r²SCAN predicts that a neutral vacant silicon site (site 1 of 2) in orthorhombic ordered Sn0.25Ge0.25Si0.5O2 (Cmm2) (supercell of 24 atoms) has an average outward movement of the atoms coordinating the defect site of 0.132 angstrom and a largest displacement magnitude among host-lattice atoms of 0.165 angstrom.
PBEsol predicts that a (11-20)-oriented surface of trigonal InTiAs2 (P3m1) (8.4-Å-thick slab) (remark: doubtful: it includes the strain energy of another functional's geometry) has an E_surf of 0.24 J m-2.